Computed values

Q: What does PET-OMat-S+D3(BJ) (machine-learned potential) give for a two-dimensional crystal of Ba₃Bi₄CaF₄S₈ (remark: doubtful: the cell and its end members may not have kept one structure)?
A: The ΔE_mix vs. isostructural 2D CaBiS₂F and 2D BaBiS₂F is 8.796 meV per atom.